First-principles data

r2SCAN+rVV10 run on a-Si0.95B0.05O0.067N1.272 (remark: a learned potential made the glass) finished: mass per unit volume = 2.985 g/cm³, Young modulus = 243 GPa, average cation coordination number = 3.96, mean nearest-neighbour bond distance = 1.727 Å, energy of formation ΔE_f = -1.13 eV atom⁻¹
r²SCAN run on amorphous W74B26 (remark: a learned potential made the glass) finished: mass per unit volume = 16.87 g/cm³, energy of formation ΔE_f = 0.150 eV atom⁻¹
r2SCAN+rVV10 run on amorphous Sb18Si18Te64 (remark: a learned potential made the glass) finished: mass per unit volume = 5.044 g/cm³, Young modulus = 18.4 GPa, mean coordination = 2.62, mean nearest-neighbour bond distance = 2.692 Å, energy of formation ΔE_f = 0.00927 eV atom⁻¹
r2SCAN+rVV10 run on a-Sb32Ge7Se61 (remark: a learned potential made the glass) finished: mass per unit volume = 5.010 g/cm³, Young modulus = 17.7 GPa, mean coordination = 2.56, mean nearest-neighbour bond distance = 2.586 Å, energy of formation ΔE_f = -0.201 eV atom⁻¹
r²SCAN run on amorphous Cu75Ta20P5 (remark: a learned potential made the glass) finished: mass per unit volume = 10.78 g/cm³, mean coordination = 12.1, mean nearest-neighbour bond distance = 2.634 Å, energy of formation ΔE_f = 0.0632 eV atom⁻¹
r2SCAN+rVV10 run on amorphous Zn72W17Al11 oxide (remark: a learned potential made the glass) finished: mass per unit volume = 5.841 g/cm³, Young modulus = 84.0 GPa, average cation coordination number = 4.49, mean nearest-neighbour bond distance = 1.944 Å, energy of formation ΔE_f = -1.95 eV atom⁻¹
r2SCAN+rVV10 run on a-Si0.64B0.36O1.213N0.404 (remark: a learned potential made the glass) finished: mass per unit volume = 2.303 g/cm³, Young modulus = 81.2 GPa, average cation coordination number = 3.60, mean nearest-neighbour bond distance = 1.584 Å, energy of formation ΔE_f = -2.27 eV atom⁻¹
a learned potential run on a-Sb14Si14S72 finished: density (d) = 2.561 g/cm³, number density = 35.00 atoms/nm³
r2SCAN+rVV10 run on a-P10Se50Te40 (remark: a learned potential made the glass) finished: mass per unit volume = 4.856 g/cm³, Young modulus = 17.4 GPa, mean coordination = 2.24, mean nearest-neighbour bond distance = 2.540 Å, energy of formation ΔE_f = 0.0788 eV atom⁻¹
a learned potential run on amorphous 30.3Al2O3-41.2SiO2-19.5Y2O3-9TiO2 (mol%) finished: density (d) = 3.418 g/cm³, number density = 77.01 atoms/nm³, average cation coordination number = 4.884
a learned potential run on a-As24Ge11.5Te56.1Se8.4 finished: density (d) = 5.176 g/cm³, number density = 29.81 atoms/nm³, mean coordination number ⟨r⟩ = 2.574
r2SCAN+rVV10 run on a-B0.59Al0.35Y0.06O0.913N0.391 (remark: a learned potential made the glass) finished: mass per unit volume = 2.718 g/cm³, Young modulus = 108 GPa, average cation coordination number = 3.77, mean nearest-neighbour bond distance = 1.695 Å, energy of formation ΔE_f = -2.30 eV atom⁻¹
r²SCAN run on Fe75B20Co5 metallic glass (remark: a learned potential made the glass) finished: mass per unit volume = 7.386 g/cm³, mean coordination = 12.2, mean nearest-neighbour bond distance = 2.469 Å, energy of formation ΔE_f = 0.0297 eV atom⁻¹
r2SCAN+rVV10 run on amorphous 70.1SiO2-29.9B2O3 (mol%) (remark: a learned potential made the glass) finished: mass per unit volume = 2.048 g/cm³, Young modulus = 40.7 GPa, average cation coordination number = 3.54, mean nearest-neighbour bond distance = 1.522 Å, energy of formation ΔE_f = -2.78 eV atom⁻¹
r2SCAN+rVV10 run on amorphous Sb12Sn5S45Te38 (remark: a learned potential made the glass) finished: mass per unit volume = 4.564 g/cm³, Young modulus = 18.7 GPa, mean nearest-neighbour bond distance = 2.566 Å, energy of formation ΔE_f = -0.0359 eV atom⁻¹
r2SCAN+rVV10 run on amorphous 52.8Bi2O3-7.2Al2O3-40TeO2 (mol%) (remark: a learned potential made the glass) finished: mass per unit volume = 7.381 g/cm³, Young modulus = 43.9 GPa, average cation coordination number = 4.77, mean nearest-neighbour bond distance = 2.184 Å, energy of formation ΔE_f = -1.43 eV atom⁻¹
r²SCAN run on Ta52Hf30W18 metallic glass (remark: a learned potential made the glass) finished: mass per unit volume = 15.63 g/cm³, mean coordination = 12.6, mean nearest-neighbour bond distance = 3.022 Å, energy of formation ΔE_f = 0.184 eV atom⁻¹
r2SCAN+rVV10 run on amorphous Zn61In30Sn9 oxide (remark: a learned potential made the glass) finished: mass per unit volume = 6.244 g/cm³, Young modulus = 100 GPa, average cation coordination number = 4.83, mean nearest-neighbour bond distance = 2.062 Å, energy of formation ΔE_f = -1.64 eV atom⁻¹
r2SCAN+rVV10 run on a-Sb30Ge20In20Se30 (remark: a learned potential made the glass) finished: mass per unit volume = 5.674 g/cm³, Young modulus = 35.9 GPa, mean coordination = 3.41, mean nearest-neighbour bond distance = 2.724 Å, energy of formation ΔE_f = -0.151 eV atom⁻¹
r2SCAN+rVV10 run on amorphous 67.5ZrO2-32.5Bi2O3 (mol%) (remark: a learned potential made the glass) finished: mass per unit volume = 6.931 g/cm³, Young modulus = 76.9 GPa, average cation coordination number = 5.72, mean nearest-neighbour bond distance = 2.192 Å, energy of formation ΔE_f = -2.58 eV atom⁻¹
r2SCAN+rVV10 run on amorphous 75.8SiO2-24.2B2O3 (mol%) (remark: a learned potential made the glass) finished: mass per unit volume = 2.114 g/cm³, Young modulus = 46.7 GPa, average cation coordination number = 3.60, mean nearest-neighbour bond distance = 1.537 Å, energy of formation ΔE_f = -2.82 eV atom⁻¹
r2SCAN+rVV10 run on a-HfO₁.₁₃N₀.₅₈ (remark: a learned potential made the glass) finished: mass per unit volume = 10.05 g/cm³, Young modulus = 164 GPa, average cation coordination number = 6.11, mean nearest-neighbour bond distance = 2.133 Å, energy of formation ΔE_f = -3.01 eV atom⁻¹
r2SCAN+rVV10 run on amorphous 70.8TiO2-15.4HfO2-2.6La2O3-11.3TeO2 (mol%) (remark: a learned potential made the glass) finished: mass per unit volume = 5.117 g/cm³, Young modulus = 112 GPa, average cation coordination number = 5.67, mean nearest-neighbour bond distance = 2.012 Å, energy of formation ΔE_f = -3.15 eV atom⁻¹
r2SCAN+rVV10 run on a-As26Te50Se24 (remark: a learned potential made the glass) finished: mass per unit volume = 5.189 g/cm³, Young modulus = 18.2 GPa, mean coordination = 2.33, mean nearest-neighbour bond distance = 2.616 Å, energy of formation ΔE_f = 0.0656 eV atom⁻¹
r²SCAN run on Fe58B27Cr9Co6 metallic glass (remark: a learned potential made the glass) finished: mass per unit volume = 7.155 g/cm³, mean coordination = 12.0, mean nearest-neighbour bond distance = 2.429 Å, energy of formation ΔE_f = 0.0309 eV atom⁻¹
r2SCAN+rVV10 run on a-As50Sn7Te43 (remark: a learned potential made the glass) finished: mass per unit volume = 5.407 g/cm³, Young modulus = 21.1 GPa, mean coordination = 2.72, mean nearest-neighbour bond distance = 2.670 Å, energy of formation ΔE_f = 0.0771 eV atom⁻¹
r2SCAN+rVV10 run on amorphous Ge19Te81 (remark: a learned potential made the glass) finished: mass per unit volume = 5.497 g/cm³, Young modulus = 18.5 GPa, mean coordination = 2.52, mean nearest-neighbour bond distance = 2.728 Å, energy of formation ΔE_f = 0.0871 eV atom⁻¹
r2SCAN+rVV10 run on a-Si26Te50S24 (remark: a learned potential made the glass) finished: mass per unit volume = 3.850 g/cm³, Young modulus = 13.9 GPa, mean coordination = 2.56, mean nearest-neighbour bond distance = 2.434 Å, energy of formation ΔE_f = -0.195 eV atom⁻¹
a learned potential run on a-As24Sb13Ge11.5Se51.5 finished: density (d) = 4.531 g/cm³, number density = 32.94 atoms/nm³, mean coordination number ⟨r⟩ = 2.652
r2SCAN+rVV10 run on a-Sb44Ge17S39 (remark: a learned potential made the glass) finished: mass per unit volume = 4.612 g/cm³, Young modulus = 27.9 GPa, mean coordination = 2.82, mean nearest-neighbour bond distance = 2.573 Å, energy of formation ΔE_f = -0.0831 eV atom⁻¹
a learned potential run on a-Mg0.64Si0.36O0.828N0.355 finished: density (d) = 2.856 g/cm³, number density = 85.54 atoms/nm³, average cation coordination number = 4.502
a learned potential run on a-Ge18Si6Te76 finished: density (d) = 5.188 g/cm³, number density = 27.96 atoms/nm³, mean coordination number ⟨r⟩ = 2.624